Computed values

Within r2SCAN+rVV10, H adatom on clean α-Al2O3(1-102) (coverage 0.82 per nm²) is found to have a shortest bond from adsorbate H to surface O of 0.99 Å.
Within r2SCAN+rVV10, atomic H adsorbed on TiN(111), with a full layer of O in the places of the next N, and H on one O in three (coverage 1.08 per nm²) (remark: an idealized termination; at best metastable, as a reacted form is lower in r2SCAN+rVV10) is found to have a shortest bond from adsorbate H to surface O of 0.96 Å.